Computed values

Q: What does PBEsol give for MgRhZr [Pnma, No. 62]?
A: The density of states within about 0.4 eV of the Fermi energy is 0.619 states/eV per atom, the G_Hill is 44.29 GPa, the E_Hill is 117.9 GPa, the Poisson's ratio from the Hill-averaged bulk and shear moduli is 0.331, the longitudinal wave velocity of the polycrystalline aggregate is 5.073 km s⁻¹ and the transverse elastic wave velocity in the polycrystal is 2.551 km s⁻¹.

Task: estimate the r2SCAN+SOC result for hafnium replacing scandium (Hf_Sc) (site 1 of 3) in S5Sc5Si [C2/m, No. 12] (on 1 of 20 sublattice sites).
Answer: density of states within about 0.4 eV of the Fermi energy 0.236 states/eV per atom

Task: estimate the HSE06 result for molybdenum replacing tungsten (Mo_W) in orthorhombic tungsten monoboride (on 1 of 14 sublattice sites).
Answer: density of states within about 0.4 eV of the Fermi energy 0.306 states/eV per atom

Task: estimate the AM05 result for selenium replacing boron (Se_B) in NbB2 (niobium diboride) [P-3m1, No. 164] (on 1 of 36 sublattice sites).
Answer: density of states within about 0.4 eV of the Fermi energy 0.394 states/eV per atom